{"compound": "InGaZnO4 (R3m) with Ti on 25% of the Zn sites (3.1×10²¹ cm⁻³)", "system": "crystal with Ga and Zn in separate layers, periodic array of neutral dopants, at the undoped r2SCAN lattice, site symmetry m, no spin-orbit coupling", "method": "r²SCAN", "remark": "not checked against measurements; another form is close in energy, and other methods may prefer it", "M_tot per dopant [μ_B]": 1, "Ti local moment [μ_B]": 0.86, "magnetic moment on the ligands of Ti [μ_B]": -0.02}
{"compound": "2H-MoTe2:V (P63/mmc, 12.5% Mo-site substitution, [V] = 1.6×10²¹ cm⁻³)", "system": "layered bulk crystal, periodic neutral dopants, pristine r2SCAN+rVV10 cell, no SOC", "method": "TASK on r2SCAN+rVV10 geometries", "remark": "not checked against measurements; its carriers are neither clearly free nor bound", "M_tot per dopant [μ_B]": 0.99, "V local moment [μ_B]": 1.37, "magnetic moment on the ligands of V [μ_B]": -0.48}
{"compound": "F-43m AlP with [Ge_Al] = 1.5×10²¹ cm⁻³ (6.25% of Al sites)", "system": "periodic dopants in the neutral charge state, lattice vectors of the r2SCAN-relaxed undoped host, spin-orbit effects omitted", "method": "TASK on r2SCAN geometries", "remark": "not checked against measurements; its carriers are neither clearly free nor bound", "M_tot per dopant [μ_B]": 0.86, "Ge local moment [μ_B]": 0.17, "magnetic moment on the ligands of Ge [μ_B]": 0.19}
{"compound": "2H-MoS2:Cl (P63/mmc, [Cl] = 7.7×10²⁰ cm⁻³, 2.08% of S sites)", "system": "bulk layered material, dopants in the neutral charge state, periodically repeated, pristine-host r2SCAN+rVV10 cell, Cs (m) point symmetry at the dopant site, without SOC", "method": "HSE06 on r2SCAN+rVV10 geometries", "remark": "not checked against measurements; another form is close in energy, and other methods may prefer it", "M_tot per dopant [μ_B]": 1, "Cl local moment [μ_B]": 0.07, "magnetic moment on the ligands of Cl [μ_B]": 0.94}
{"compound": "N-site-doped AlN (P63mc, [S]/([S]+[N]) = 2.78%, N_S = 1.3×10²¹ cm⁻³)", "system": "neutral-dopant supercell, cell held at the pristine r2SCAN lattice, mirror-only site symmetry, spin-orbit coupling omitted", "method": "r²SCAN", "remark": "not checked against measurements", "M_tot per dopant [μ_B]": 1, "S local moment [μ_B]": 0.00, "magnetic moment on the ligands of S [μ_B]": 0.11}
{"compound": "Al-site-doped AlN (P63mc, [C]/([C]+[Al]) = 6.25%, N_C = 3.0×10²¹ cm⁻³)", "system": "neutral-dopant supercell, cell held at the pristine r2SCAN lattice, mirror-only site symmetry, spin-orbit coupling omitted", "method": "r²SCAN", "remark": "not checked against measurements", "M_tot per dopant [μ_B]": 1, "C local moment [μ_B]": 0.46, "magnetic moment on the ligands of C [μ_B]": 0.09}